formula & space group & case & functional & work function Φ [eV] \\
\hline
Al1 Au1 Ni2 Sb2 & R3m & (11-20) facet, 4.2 Å thin film & LDA & 4.7 \\
(100) orthorhombic PdSeS surface & Pca2$_1$, #29 & 5.7-Å-thick slab & PBE & 4.9 \\